DFT results

r2SCAN+rVV10 predicts that (cyclopentadienyl)tris(dimethylamido)hafnium adsorbed on amorphous Ta2O5 with 4.7×10¹⁴ OH/cm² (cell footprint 1.27 nm²) (remark: one patch of a glass that a learned potential made; the slab has a lower form) has a shortest distance from the molecule's N to the surface's Ta of 2.14 angstrom, a shortest distance from the molecule's Hf to the surface's O of 2.20 angstrom, a maximum Hf-N bond elongation upon adsorption of 14 % and a net QTAIM (Bader) charge of the adsorbed species of 0.21 e.